Computed values

Formula; Symmetry; System; Method; Remark; r.m.s. atomic displacement √⟨u²⟩ relative to the lattice sites [angstrom]; Largest principal strain against the perfect crystal at equal volume, in any cell, uncertain by up to 2 points [%]
Co2Si; Pnma; randomly placed Co atoms on Si sites, 3.1 per 100 lattice sites, or 9% of the Si sites, begun with parallel moments; PBEsol; -; 0.03; 0.2
trinickel aluminide (Ni3Al); Pm-3m, No. 221; Al randomly substituted for Ni, defect concentration 16% on the Ni sublattice, 12.0 per 100 sites overall, FM starting configuration; PBEsol; -; 0.14; 1.6
nickel monosilicide (NiSi); Pnma, No. 62; Cl randomly substituted for Si, Si-site fraction 12%, overall site fraction 6.2/100; PBEsol; -; 0.15; 1.5
rhodium aluminide (RhAl); Pm-3m, No. 221; Ti randomly substituted for Al, Al-site fraction 24%, overall site fraction 11.8/100; PBEsol; -; 0.02; 0.4
scandium trialuminide (Al3Sc); Pm-3m, No. 221; Mg randomly substituted for Al, Al-site fraction 4%, overall site fraction 2.9/100; PBEsol; -; 0.03; 0.1
tungsten carbide (WC); P-6m2, No. 187; Ta randomly substituted for W, W-site fraction 24%, overall site fraction 11.8/100; PBEsol; -; 0.03; 0.3
Zr3Al; Pm-3m; randomly placed Al vacancies, 5.8 per 100 lattice sites, or 23% of the Al sites; PBEsol; -; 0.03; 0.5
tantalum (Ta); Im-3m, No. 229; Ir randomly substituted for Ta, concentration of 3.0 per 100 host sites; PBEsol; -; 0.03; 0.2
copper dialuminide (CuAl2); I4/mcm, No. 140; Hf randomly substituted for Al, Al-site fraction 4%, overall site fraction 2.9/100; PBEsol; many defects may have changed form on relaxing; 0.13; 0.7
Cu; Fm-3m; randomly placed Ag atoms on Cu sites, 25.0 per 100 lattice sites; PBEsol; -; 0.12; 2.2